Computed values

| Crystal | Space group | Method | Ratio of the highest to the middle plasma frequency |
|---|---|---|---|
| Sr4Ge3N2 | P21/m | r2SCAN+rVV10 | 6.6 |